DFT results

Within r2SCAN, NaGeB₃ in Pnnm, no. 58 is found to have a shear modulus of elasticity of 80 GPa and a Young's modulus of 190 GPa.

Within r2SCAN+rVV10, Er3BiMgSe3 in Pm-3m is found to have a shear modulus of elasticity of 37 GPa and a Young's modulus of 94 GPa.

Cs₄HgGa₂SiTe₈ in Cc, no. 9 was studied in r2SCAN, where its shear modulus of elasticity equals 7 GPa and its Young's modulus equals 19 GPa.

BiSn4PTe4 in Pnma was studied in r2SCAN, where its shear modulus of elasticity equals 12 GPa and its Young's modulus equals 31 GPa.